First-principles data

When a surface Si atom (bonded to H and 3 Si, and to B of the adsorbate; 0.5 Å below the adsorbate-free surface's top heavy atom) beside intact adsorbed BH3 on bare Si(100) p(2×2) surface with tilted dimers (adsorbate coverage of 0.85 per nm²) is calculated with HSE06 ΔSCF on r²SCAN+rVV10 geometries (remark: its lab check passed, but had no case like this; partly dissociated, with a bond stretched by over 18%), the Si 2p3/2 BE (vs. E_vac of the adsorbate-free surface, one-point calibration to experiment) is 104.69 eV and the ΔEB(Si 2p3/2) relative to the substrate line is 0.40 eV.

We ran PBEsol ΔSCF on r²SCAN+rVV10 geometries on a surface Si atom (bonded to 3 O, and to O of the adsorbate; 3.0 Å below the adsorbate-free surface's top heavy atom) beside reacted butanal (inserted into a surface Si-O bond) on dried a-SiO2 with strained, exposed Si atoms and 1.4 free OH groups per nm² (adsorbate coverage of 0.69 per nm²) (remark: its lab check passed, but had no case like this; one small patch, and a learned potential made the glass; the surface is metastable, as it has a lower form; other products may be lower) and found that its Si 2p3/2 BE (vs. E_vac of the adsorbate-free surface, one-point calibration to experiment) is 108.52 eV and its ΔEB(Si 2p3/2) relative to the substrate line is -0.05 eV.